Simulation summary

Rh4YGe2 (Pnma), (110) facet by r²SCAN → workfunction 3.85 eV
Ga3Te (R-3m), (10-11) surface by PBEsol → workfunction 4.29 eV
Ga4RhNi3 (P4/mmm), (110) facet, without spin polarization by PBEsol → workfunction 4.84 eV
VScB4 (P6/mmm), (10-12) facet by r²SCAN → workfunction 4.14 eV
Ag3GeTe4 (I-42m), (001) surface by r²SCAN+rVV10 → workfunction 5.39 eV
Rh5VMg2B2 (P4/mbm), (311) facet by PBEsol → workfunction 4.42 eV
TiScN2 (I4_1/amd), (001) facet by r²SCAN → workfunction 2.47 eV
GaCo3Zr2 (P6_3/mmc), (11-22) facet by r²SCAN → workfunction 4.06 eV
Lu4LiGe4 (Pnma), (120) facet by r²SCAN → workfunction 3.51 eV
Fe6VTi (P4/mmm), (112) facet by r²SCAN → workfunction 4.74 eV
Ni5Sc6 (Immm), (011) facet, without spin polarization by r²SCAN → workfunction 3.08 eV
NiNb4Ge (P4/mcc), (211) facet, without spin polarization by r²SCAN → workfunction 4.25 eV